First-principles data

We ran r²SCAN+rVV10 on InMe3 adsorbed on AlN(0001), with three F for every four top Al atoms (coverage 1.00 per nm², intact) (remark: partly dissociated, with a bond stretched by over 18%; the slab has an unscreened polarization field; at best metastable, as a reacted form is lower in r2SCAN+rVV10; a bond of the surface opens) and found that its shortest In(adsorbate)-F(surface) bond length is 2.20 Å, its shortest C(adsorbate)-Al(surface) bond length is 2.00 Å, its largest In-C bond length change upon adsorption is 0.517 Å and its largest C-H bond length change upon adsorption is 0.013 Å.